r²SCAN run on La7Ni3 [P63mc] finished: dω/dP of the highest-frequency phonon = 2.5 cm-1/GPa, Grüneisen constant of the highest-frequency vibration = 0.80, smallest Gruneisen parameter of phonon modes at 50 cm-1 and above = 0.1, modulus of volume elasticity = 41 GPa
r2SCAN+U run on Bi₂CoMnO₆ [C2/c, monoclinic] finished: dω/dP of the highest-frequency phonon = 7.0 cm-1/GPa, Grüneisen constant of the highest-frequency vibration = 1.44, smallest Gruneisen parameter of phonon modes at 50 cm-1 and above = -0.37, modulus of volume elasticity = 128 GPa
r2SCAN+rVV10 run on Ga4GeSb2Te [I-42m] finished: dω/dP of the highest-frequency phonon = 5.9 cm-1/GPa, Grüneisen constant of the highest-frequency vibration = 1.19, smallest Gruneisen parameter of phonon modes at 50 cm-1 and above = -1.7, modulus of volume elasticity = 56 GPa
r2SCAN+U run on MnIn₂F₆ [P1̄, triclinic] finished: dω/dP of the highest-frequency phonon = 2.6 cm-1/GPa, Grüneisen constant of the highest-frequency vibration = 0.30, smallest Gruneisen parameter of phonon modes at 50 cm-1 and above = -1.2, modulus of volume elasticity = 54 GPa
r²SCAN run on Be₂Si₂As₃P [C2, monoclinic] finished: dω/dP of the highest-frequency phonon = 9.1 cm-1/GPa, Grüneisen constant of the highest-frequency vibration = 1.41, smallest Gruneisen parameter of phonon modes at 50 cm-1 and above = -0.5, modulus of volume elasticity = 88 GPa
r2SCAN+rVV10 run on CuAu-ordered InAlAs2 [P-4m2] finished: dω/dP of the highest-frequency phonon = 5.1 cm-1/GPa, Grüneisen constant of the highest-frequency vibration = 0.99, smallest Gruneisen parameter of phonon modes at 50 cm-1 and above = -1.6, modulus of volume elasticity = 69 GPa
r2SCAN+rVV10 run on LiTi3S6 [P-3m1] finished: dω/dP of the highest-frequency phonon = 5.0 cm-1/GPa, Grüneisen constant of the highest-frequency vibration = 0.49, smallest Gruneisen parameter of phonon modes at 50 cm-1 and above = 0.47, modulus of volume elasticity = 43 GPa
r2SCAN+U run on LiCaNiF₆ [P3̄1c, trigonal] finished: dω/dP of the highest-frequency phonon = 6.4 cm-1/GPa, Grüneisen constant of the highest-frequency vibration = 0.78, smallest Gruneisen parameter of phonon modes at 50 cm-1 and above = -1.4, modulus of volume elasticity = 71 GPa
r2SCAN+U run on α-CoV₂O₆ [C2/m, monoclinic] finished: dω/dP of the highest-frequency phonon = -11.8 cm-1/GPa, Grüneisen constant of the highest-frequency vibration = -0.40, modulus of volume elasticity = 32 GPa
r2SCAN+U run on hexagonal TlNiF₃ [P6₃/mmc, hexagonal] finished: dω/dP of the highest-frequency phonon = 11.0 cm-1/GPa, Grüneisen constant of the highest-frequency vibration = 1.61, smallest Gruneisen parameter of phonon modes at 50 cm-1 and above = 0.0, modulus of volume elasticity = 75 GPa
r²SCAN run on danburite (CaSi₂B₂O₈) finished: dω/dP of the highest-frequency phonon = 5.7 cm-1/GPa, Grüneisen constant of the highest-frequency vibration = 0.53, smallest Gruneisen parameter of phonon modes at 50 cm-1 and above = -1.5, modulus of volume elasticity = 109 GPa; vs measured: bulk modulus = 113.6 GPa (danburite, single crystal, 298 K, pressure derivative fixed at 4, single-crystal X-ray diffraction)
r²SCAN run on Ho(CH₃ON)₂(HCO₂)₃ [C2, monoclinic] finished: dω/dP of the highest-frequency phonon = 5.3 cm-1/GPa, Grüneisen constant of the highest-frequency vibration = 0.06, modulus of volume elasticity = 38 GPa